DFT results

Formula, Symmetry, Case, Functional, Remark, Result
WMo, "Cmmm, orthorhombic", -1.5% biaxial strain in the (010) plane, PBE, -, unit-cell edge length a 3.119 Å; lattice parameter b 4.549 Å; lattice parameter c 4.419 Å; calculated density 14.82 g/cc; nearest-neighbor distance averaged over all atoms 2.705 Å; minimum first-shell coordination distance d_min of W 2.705 Å
Ga3ScO6, R-3, R-3 order with 50% unlike pairs, PBE, doubtful, harmonic average of the effective mass of holes over crystal directions 2.093 mₑ
Sr2ZrTiO6, "P4/mmm, tetragonal", -, PBEsol, doubtful, harmonic average of the effective mass of holes over crystal directions 1.291 mₑ
CSi2O6, "C2, monoclinic", -, PBEsol, -, unit-cell edge length a 7.562 Å; lattice parameter b 4.835 Å; lattice parameter c 5.084 Å; calculated density 2.933 g/cc; nearest-neighbor distance averaged over all atoms 1.487 Å; conventional unit-cell parameter β 91.16 degrees